| compound | system | method | remark | result |
|---|---|---|---|---|
| β-Si3N4(0001) functionalized with 6.0 NH2 and 6.0 NH per square nanometer | reaction N-H* + Zr(OMe)4 → N-Zr(OMe)3* + MeOH (first ligand exchange), lateral cell size 1.50 nm² | r2SCAN+rVV10 | - | calculated E_LUMO − E_HOMO of the thin slab before the step (surface states counted) 3.70 eV; calculated thin-slab band gap including surface states at the transition state 3.68 eV; calculated band gap of the thin slab after the reaction step (surface states included, any gas-phase product removed) 3.61 eV |
| ZrO2(-111) (monoclinic), fluorinated, 18.0 F per nm² | etch step HCl(g) → Cl (on 1 Zr) + H (on 1 O), with the surface's Zr-F, Zr-F and Zr-F formed, and F-Zr, Zr-F and Zr-F parted (HCl splitting its H-Cl bond, starting over Zr and O), 1.33 nm² slab model | r2SCAN+rVV10 | the saddle covers only a later part of the step; the surface is metastable, as it has a lower form | calculated band gap of the thin slab at the transition state, including surface states 3.97 eV |
| hydrogen-passivated Si0.5Ge0.5(100)-2×1 surface with a single H bonded to every dimer atom | etch step (*Si)Ge(OH)3 + H2O(g) + H2O(g) → *SiH + Ge(OH)4(g) + H2O(g) (H2O breaking the last Ge-Si back bond, with a second H2O as the proton's relay; once the site has reacted with 2 H2O), Ge center with bond distances of 1.78, 1.79 and 1.80 Å to O and 2.40 Å to Si before reaction, 2.40 Å bond cleaved, 1.22 nm² simulation cell | HSE06-D3(BJ)//r2SCAN+rVV10 | its k-points omit Γ, so the gap may be too wide; may include the relief of strain in an etched pit; one random arrangement of the alloy | calculated thin-slab band gap including surface states after the reaction step and removal of any gaseous product 2.24 eV; highest occupied eigenvalue of the reacted slab, referenced to the vacuum level, with no gas-phase products present -5.31 eV; lowest unoccupied energy level of the slab relative to vacuum after the reaction step and removal of any gaseous product -3.07 eV |
| hydrogen-terminated Si(001)-2×1 surface with an in-plane strain of −3.0% | neutral Ga atom on Si's site, lateral cell size 2.22 nm² | HSE06-D3(BJ)//r2SCAN+rVV10 | its electronic state is in doubt; its k-points omit Γ, so the gap may be too wide | calculated band gap of the slab model, surface states included, with Ga in the surface atomic layer 0.45 eV; HOMO energy of the slab with Ga in the top atomic layer vs. vacuum -5.21 eV; lowest empty level of the slab with Ga in the surface atomic layer, with respect to the vacuum level -4.76 eV; calculated gap of the thin slab with its surface states with Ga in the second atomic layer 0.27 eV; HOMO energy of the slab with Ga in the second atomic layer vs. vacuum -5.11 eV; E_LUMO − E_vac of the slab with Ga in atomic layer 2 -4.84 eV |
| adsorbate-free hexagonal La2O3(0001) | etch step Cl2(g) → Cl (on 1 La) + Cl (on 2 La and 1 O) (Cl2 breaking its Cl-Cl bond), 1.20 nm² slab model | HSE06-D3(BJ)//r2SCAN+rVV10 | - | calculated thin-slab energy gap before the reaction step, taking surface states into account 5.38 eV; energy of the highest occupied state of the initial slab, referenced to vacuum -6.45 eV; lowest unoccupied level of the slab relative to the vacuum level before reaction -1.07 eV |
| SiO2(0001) (α-quartz, bare, siloxane termination) | reaction SiH2(NEt2)2 → SiH2(NEt2)* + NEt2* (dissociative adsorption), lateral cell size 1.44 nm² | HSE06-D3(BJ)//r2SCAN+rVV10 | one edge is a state of the slab's back; the saddle may be that of another motion | calculated thin-slab band gap including surface states at the transition state 4.58 eV |
| bare Cu2O(111) | etch step SOCl2(g) → Cl (on 1 Cu) + SOCl (on 3 Cu), with the surface's Cu-Cu and Cu-Cu formed, and Cu-Cu, Cu-Cu, Cu-Cu and Cu-Cu parted (SOCl2 breaking its S-Cl bond), 1.24 nm² cell | HSE06-D3(BJ)//r2SCAN+rVV10 | the surface is metastable, as it has a lower form | calculated thin-slab energy gap before the reaction step, taking surface states into account 2.05 eV; energy of the highest occupied state of the initial slab, referenced to vacuum -5.85 eV; lowest unoccupied level of the slab relative to the vacuum level before reaction -3.80 eV |
| hydroxylated alpha-phase Al2O3(1-102) carrying 4.1 on-top OH and 4.1 bridging OH per nm² | etch step *Al + *OH + HCl(g) + H2O(g) → *Al-Cl + H2O(g) + H2O(g) (HCl turning OH into H2O, with H2O as the proton's relay), 1.22 nm² slab model | HSE06-D3(BJ)//r2SCAN+rVV10 | - | calculated thin-slab energy gap before the reaction step, taking surface states into account 6.15 eV; energy of the highest occupied state of the initial slab, referenced to vacuum -7.38 eV; lowest unoccupied level of the slab relative to the vacuum level before reaction -1.23 eV |
| clean (10-10) face of ZnO in the wurtzite structure | etch step *OH + *OH → *O + H2O(g) (H2O forming from OH and a neighbouring OH; once the site has reacted with 2 HF), 1.34 nm² slab model | HSE06-D3(BJ)//r2SCAN+rVV10 | the initial surface may have a lower form | calculated thin-slab energy gap before the reaction step, taking surface states into account 2.53 eV; energy of the highest occupied state of the initial slab, referenced to vacuum -7.05 eV; lowest unoccupied level of the slab relative to the vacuum level before reaction -4.51 eV |
| hydrogen-terminated silicon (110) with one Si-H bond per top-layer atom | etch step Br2(g) → Br (held as an anion, near the surface but with no covalent bond to it) + Br (on the site's own Si and its neighbour Si), with the surface's Si-Si (the named bond) parted (the first reaction of Br2 near the Si-Si chain bond of (*Si)(*SiH)SiBr2; once the site has reacted with 1 HBr), 1.25 nm² slab model | r2SCAN+rVV10 | its k-points omit Γ, so the gap may be too wide | calculated thin-slab energy gap before the reaction step, taking surface states into account 1.99 eV; calculated band gap of the thin slab at the transition state, including surface states 1.17 eV; calculated energy gap Eg of the thin slab with its surface states after reaction, before product desorption 1.46 eV |
| (11-20) face of AlN, otherwise bare | reaction H2O(g) + Cl* → OH* + HCl(g) (exchange with a surface group; the molecule's H atom bonds to the surface group's Cl atom, and the rest of the molecule stays on the surface) at a surface Al atom, adsorbate on an adjacent N: H, cell area: 1.07 nm² | r2SCAN+rVV10 | its k-points omit Γ, so the gap may be too wide | calculated E_LUMO − E_HOMO of the thin slab before the step (surface states counted) 3.58 eV; calculated band gap of the thin slab after the reaction step (surface states included, any gas-phase product removed) 3.58 eV |
| amorphous-phase InGaZnO4 with a clean, unfunctionalized surface | etch step *GaCl + *O + HCl(g) → *GaCl-Cl + *O-H (HCl splitting its H-Cl bond; once the site has reacted with 1 HCl), initial-state d(Ga–O) = 1.82, 1.85, 1.87 Å, d(Ga–Cl) = 2.14 Å, 1.16 nm² surface cell | HSE06-D3(BJ)//r2SCAN+rVV10 | one patch of a glass that a learned potential made | calculated thin-slab energy gap before the reaction step, taking surface states into account 2.87 eV; energy of the highest occupied state of the initial slab, referenced to vacuum -8.23 eV; lowest unoccupied level of the slab relative to the vacuum level before reaction -5.36 eV |
| clean Si(001)-2×1, strained by +3.0% in its plane | neutral C atom on Si's site, 2.51 nm² cell | HSE06-D3(BJ)//r2SCAN+rVV10 | a bare dimer is flat rather than buckled in some state; its k-points omit Γ, so the gap may be too wide; on this stretched face a flat dimer may be lower | calculated gap of the thin slab with its surface states (with C in the third atomic layer (between the dimer rows)) 0.54 eV; highest occupied level of the slab (with C in the third atomic layer (between the dimer rows), relative to vacuum) -5.09 eV; lowest unoccupied level of the slab (with C in the third atomic layer (between the dimer rows), relative to vacuum) -4.56 eV; calculated gap of the thin slab with its surface states (with C in the fourth atomic layer (under a dimer row)) 0.67 eV; highest occupied level of the slab (with C in the fourth atomic layer (under a dimer row), relative to vacuum) -5.32 eV; lowest unoccupied level of the slab (with C in the fourth atomic layer (under a dimer row), relative to vacuum) -4.65 eV |
| H-terminated Ge(100)-(2×1) (one H per dimer atom) | etch step (*Ge)GeF3 → *GeF + GeF2(g) (GeF2 leaving; once the site has reacted with 2 HF), 1.28 nm² slab model | HSE06-D3(BJ)//r2SCAN+rVV10 | its k-points omit Γ, so the gap may be too wide; may include the relief of strain in an etched pit | calculated thin-slab band gap including surface states after the reaction step and removal of any gaseous product 1.89 eV; highest occupied eigenvalue of the reacted slab, referenced to the vacuum level, with no gas-phase products present -5.29 eV; lowest unoccupied energy level of the slab relative to vacuum after the reaction step and removal of any gaseous product -3.40 eV |
| clean AlN(11-20) | neutral S atom on N's site, 1.07 nm² cell | HSE06-D3(BJ)//r2SCAN+rVV10 | its k-points omit Γ, so the gap may be too wide; the reference has a trapped carrier, so it depends on that one's depth | calculated gap of the thin slab with its surface states (with S in the fifth atomic layer) 1.09 eV; highest occupied level of the slab (with S in the fifth atomic layer, relative to vacuum) -3.38 eV; lowest unoccupied level of the slab (with S in the fifth atomic layer, relative to vacuum) -2.29 eV |
| adsorbate-free InP(110) | reaction Si2H6(g) → SiH3* + SiH3* (dissociative adsorption; SiH3 goes to the In atom and SiH3 to the P atom) at two bonded surface atoms (bare In and bare P), lateral cell size 1.47 nm² | HSE06-D3(BJ)//r2SCAN+rVV10 | its k-points omit Γ, so the gap may be too wide | calculated E_LUMO − E_HOMO of the thin slab before the step (surface states counted) 2.37 eV; energy of the slab's highest occupied state with respect to vacuum prior to reaction -5.83 eV; slab LUMO energy relative to vacuum before the reaction step -3.46 eV; calculated band gap of the thin slab after the reaction step (surface states included, any gas-phase product removed) 2.44 eV; E_HOMO (slab, vs. vacuum, after reaction, any gas product removed) -5.84 eV; slab LUMO energy relative to vacuum after the reaction step (any gaseous product removed) -3.39 eV |